Calculated properties

At the PBEsol on r2SCAN geometries level, substitutional antimony on an titanium site in a-TiSi (site-averaged) (remark: not checked against measurements; a learned potential made the glass) shows a substitution energy (against bulk Sb and bulk Ti) of 1.95 eV.